## hexagonal CaLaSn (P6<sub>3</sub>/mmc)
PET-MAD-S 1.6 (machine-learned potential) results
remark: doubtful: the cell and its end members may not have kept one structure
mixing enthalpy with respect to P63/mmc La<sub>2</sub>Sn and P63/mmc Ca<sub>2</sub>Sn: 43.34 meV/atom